Computed values

crystal	space group	case	functional	remark	residual resistivity per atomic per cent of excess Au, compensated by Au on the 2e Al site having its nearest-neighbour Au at 2.61 Å, infinite-dilution limit [μΩ cm]
AuAl	P21/m	cell with β = 92°	r²SCAN + defect scattering theory	not checked against measurements; this defect holds the excess only above a site fraction of about 4e-04 at 400 °C	8.87